| Compound | Space group | Case | Theory | Result |
|---|---|---|---|---|
| Hf4CN3 | #166 | - | DFT-r2SCAN | energy of formation -1.72 eV per atom |
| CaPt2Al2 | I4/mmm | (101) surface | DFT-r2SCAN | surface energy 1.33 J/m² |
| (VO)2P2O7 | #60 | - | r2SCAN+U | density 3.43 g/cm³; energy above competing phases 7 meV/atom |
| Mg5SiAs2 | #166 | - | DFT-HSE06 | computed least direct gap 1.42 eV |
| CaTe2 | #205 | temperature: 300, mass of: Ca, mass: 173.0 | Boltzmann equation in PET-MAD, on a structure that the potential relaxed and DFT didn't, with Ca's mass set to 173 | share of the lattice thermal conductivity that is tunnelling between modes at 300 K by the Boltzmann equation in a learned potential, with one element's mass changed 18.55 %; share of the heat-carrying phonons' scattering that is by four-phonon collisions at 300 K by the Boltzmann equation in a learned potential, with one element's mass changed 12.9 %; free path beyond which half of the heat is carried at 300 K by the Boltzmann equation in a learned potential, with one element's mass changed 5.3 nm; lattice thermal conductivity along a at 300 K by the Boltzmann equation in a learned potential, with one element's mass changed 0.75 W/(m K); lattice thermal conductivity along b at 300 K by the Boltzmann equation in a learned potential, with one element's mass changed 0.75 W/(m K); lattice thermal conductivity along c at 300 K by the Boltzmann equation in a learned potential, with one element's mass changed 0.75 W/(m K) |
| TlCr3V2S8 | #8 | - | DFT-r2SCAN | energy of formation -1.09 eV per atom |
| eta-Ti4Zn2N | - | - | DFT-r2SCAN | root-mean-square Fermi velocity 1.26 10⁵ m/s; plasma frequency along a 1.56 eV; plasma frequency along b 1.56 eV; plasma frequency along c 1.56 eV |
| Cu12Be3Si4 | I-43d | - | r2SCAN, from the Fermi surface | mean plasma frequency 3.77 eV |
| half-Heusler LiAlSi | - | (311) surface | DFT-r2SCAN | surface energy 1.16 J/m² |
| BS | #160 | (11-20) surface | r2SCAN+rVV10 | surface energy 1.41 J/m² |
| MoZn2 | #194 | (10-11) surface | DFT-r2SCAN | work function 4.42 eV |
| LiCuSi | #62 | - | DFT-r2SCAN | bulk modulus 75 GPa |
| Rb4Pt3S5 | #69 | - | DFT-HSE06 | computed band gap 1.98 eV |
| BaSrSnS3 | #156 | - | r2SCAN+rVV10 | shear modulus 28 GPa; Young's modulus 72 GPa |
| MgAl2HfN4 | #7 | - | r2SCAN, of the electrons alone, at long wavelengths | birefringence 0.082; refractive index 2.194 |
| Zr3S4 | #65 | - | DFT-r2SCAN | volume 19.7 Å³ per atom |